## the gas-phase reaction Sr(iPr-amd)2 → Sr(iPr-amd) + iPr-amd, iPr-amd: N,N'-diisopropylacetamidinato
a collision-limit estimate on r2SCAN-D4//PBE0-D3(BJ) results
remark: not checked against measurements
common logarithm of an upper bound on the high-pressure-limit rate constant in s⁻¹ at 200 °C: -21.0
common logarithm of an upper bound on the high-pressure-limit rate constant in s⁻¹ at 300 °C: -13.7
common logarithm of an upper bound on the high-pressure-limit rate constant in s⁻¹ at 400 °C: -8.5